| Compound | Space group | Case | Functional | Work function [eV] |
|---|---|---|---|---|
| V-Fe-Al compound VFe₃Al₂ | No. 164 | (112̄0) surface | r²SCAN | 4.69 |